Simulation summary

| compound | symmetry | case | method | remark | total spin magnetic moment of the cell [μ_B] | maximum local spin moment [μ_B] |
|---|---|---|---|---|---|---|
| CuAu-ordered AlGaN2 | P-4m2 | Si substituting for N, 1 in 16 | PW91 | - | 1 | 0.200 |
| LaSc2RuO6 | R3, No. 146 | aluminum-on-ruthenium substitution, sublattice concentration 1/4 | DFT (r2SCAN) | - | 3 | 0.619 |
| wurtzite boron phosphide | - | neutral phosphorus vacancy, 36-atom host supercell | DFT-PBE | doubtful | 0.111 | 0.019 |
| ordered GaTe0.5Se0.5 | P63mc, No. 186 | phosphorus-on-selenium substitution, sublattice concentration 1/8 | revPBE+D3(BJ) | doubtful: the moment doesn't fit the electron count, so bands are partly filled on this k-mesh | 0.555 | 0.042 |
| Mg2Ti3O8 | P63mc, No. 186 | silver-on-magnesium substitution (4-fold site), sublattice concentration 1/4 | DFT-PBEsol | - | 1 | 0.354 |
| InGaAlN3 | P3m1, No. 156 | germanium-on-nitrogen substitution (next to 1 Ga and 3 In), sublattice concentration 1/18 | DFT (LDA) | doubtful: the moment doesn't fit the electron count, so bands are partly filled on this k-mesh | 0.625 | 0.073 |
| Li4SrSe2I2 | P4/mmm, No. 123 | tellurium-on-iodine substitution (4-fold site), sublattice concentration 1/8 | RPBE+D3 | - | 0.997 | 0.329 |
| yttrium disilicate | P21/m, No. 11 | barium-on-yttrium substitution, sublattice concentration 1/8 | DFT-PBE | - | 1 | 0.174 |
| HfZrSSe3 | P3m1, No. 156 | arsenic-on-selenium substitution (site 1 of 3), sublattice concentration 1/12 | hybrid DFT (HSE06) | doubtful | 0.000 | 0.000 |
| cadmium oxide | P42/mnm, No. 136 | nitrogen-on-oxygen substitution, sublattice concentration 1/16 | PBEsol+D3 | - | 1.074 | 0.574 |
| ordered AlP0.5As0.5 | R3m, No. 160 | neutral phosphorus vacancy, 28-atom host supercell | DFT-PBE | - | 1 | 0.056 |
| Li6ZnCl8 | Fm-3m | neutral Cl interstitial, 30-atom cell | DFT-PBE | - | 1 | 0.528 |
| Ge3Si5 | Amm2 | neutral Si vacancy (next to 4 Si), under +4.5% of biaxial strain in the (001) plane, 32-atom cell | DFT-PBEsol | doubtful | 0.213 | 0.023 |
| Ti3Si3N8 | P-6, No. 174 | antimony-on-titanium substitution, sublattice concentration 1/6 | DFT (LDA) | doubtful | 0.008 | 0.002 |
| WMoS2Se2 | P3m1, No. 156 | neutral molybdenum vacancy (next to 6 Se), 36-atom host supercell | PBE+D3(BJ) | doubtful | 0.220 | 0.024 |
| InGa4AlP6 | P1, No. 1 | neutral antisite gallium on the phosphorus sublattice (site 2 of 6), 24-atom host supercell | DFT-PBEsol | - | 0.075 | 0.012 |
| AuCu2I3 | P3m1 | neutral I vacancy (site 3 of 6), 36-atom cell | PBE+D3(BJ) | doubtful | 0.009 | 0.001 |
| rutile titanium dioxide | - | neutral titanium vacancy, 24-atom host supercell | TPSS | - | 4 | 0.834 |
| ordered Ga0.5Al1.5O3 | R3, No. 146 | lead-on-gallium substitution, sublattice concentration 1/4 | DFT-PBE | - | 0.961 | 0.238 |
| ordered In0.75Ga0.25P | P-4m2, No. 115 | neutral gallium vacancy, +1.6% biaxial strain in the (001) plane of the ordered structure, 32-atom supercell | DFT-PBE | doubtful | 0.176 | 0.017 |
| Mo4SSeTe6 | Pm, No. 6 | iron-on-molybdenum substitution (site 1 of 4), sublattice concentration 1/8 | rev-vdW-DF2 | - | 2.003 | 1.875 |
| InGa3Se3S | P3m1, No. 156 | cadmium-on-gallium substitution (site 1 of 3), x_Cd = 16.7% | vdW-DF-C09 | doubtful: a missing or small moment may come from starting with too little spin, or none | 0.000 | 0.000 |
| Cd3SSeTe | P3m1, No. 156 | bismuth-on-tellurium substitution, at a (0001) biaxial strain of -1.5% (ordered structure's axes), site fraction 1/4 | DFT (LDA) | doubtful: the moment doesn't fit the electron count, so bands are partly filled on this k-mesh | 0.667 | 0.128 |
| α-silicon nitride | P31c, No. 159 | bismuth-on-silicon substitution (site 2 of 2), sublattice concentration 1/12 | DFT-PBEsol | doubtful | 0.499 | 0.083 |